Computed values

| Compound | System | Theory | Shortest nonbonded distance from adsorbate Ta to surface H [Å] | Largest change in Ta-N bond length on adsorption [Å] |
|---|---|---|---|---|
| Ta(NMe2)5 adsorbed on Si(100)-(2×1), with one H on each dimer atom | coverage 0.85 per nm², intact | r2SCAN+rVV10 | 3.17 | 0.012 |